Al2NP (space group P3m1, #156) | DFT-PBEsol | elastic constant C44: 45.47 GPa | Poisson's ratio (Hill average): 0.296 | Vickers hardness (empirical estimate): 8.304 GPa | longitudinal speed of sound in a polycrystal: 8.319 km/s | transverse speed of sound in a polycrystal: 4.474 km/s | elastic Debye temperature: 603.7 K